First-principles data

Within r2SCAN+rVV10, a free-standing (110) film of 5 cation layers cut from monoclinic (P21/c) HfO2 (bare) (remark: this method missed its lab check) is found to have a change from the bulk in the spacing between cation layers 1 and 2 (counted from the face with the higher vacuum level) of -11.4 %, a change from the bulk in the spacing between cation layers 2 and 3 (counted from the face with the higher vacuum level) of 5.6 %, a change from the bulk in the spacing between cation layers 3 and 4 (counted from the face with the higher vacuum level) of 4.1 % and a change from the bulk in the spacing between cation layers 4 and 5 (counted from the face with the higher vacuum level) of -13.9 %.
Within r2SCAN+rVV10, a nonpolar o-phase (Pbcn) ZrO2 (100) film with 6 layers of metal ions and vacuum on both sides (indexed on a 5.0 × 5.6 × 5.2 Å cell, at -1.5% biaxial strain, bare) (remark: this method missed its lab check; the Pbcn crystal isn't quite a minimum; the film left that phase as it relaxed, and what it became depends on the search) is found to have a change from the bulk in the spacing between cation layers 1 and 2 (counted from the surface, mean of both faces) of -12.0 %, a change from the bulk in the spacing between cation layers 2 and 3 (counted from the surface, mean of both faces) of 10.3 % and a change from the bulk in the spacing between cation layers 3 and 4 (counted from the surface, mean of both faces) of -10.2 %.
a free-standing (101) film of 8 cation layers cut from polar orthorhombic (Pca21) Hf0.5Zr0.5O2 (polar axis c, Hf and Zr in alternate planes, in-plane lattice relaxed, with areas as cut, with 1 × (OH⁻ added on the positive face and H⁺ added on the negative face) per 37 Å² cell) was studied in r2SCAN+rVV10 (remark: not checked against measurements), where its change from the bulk in the spacing between cation layers 1 and 2 (counted from the polarization's positive face) equals -9.1 %, its change from the bulk in the spacing between cation layers 2 and 3 (counted from the polarization's positive face) equals 1.4 %, its change from the bulk in the spacing between cation layers 3 and 4 (counted from the polarization's positive face) equals 0.2 %, its change from the bulk in the spacing between cation layers 4 and 5 (counted from the polarization's positive face) equals 1.8 %, its change from the bulk in the spacing between cation layers 5 and 6 (counted from the polarization's positive face) equals -1.3 % and its change from the bulk in the spacing between cation layers 6 and 7 (counted from the polarization's positive face) equals 6.1 %.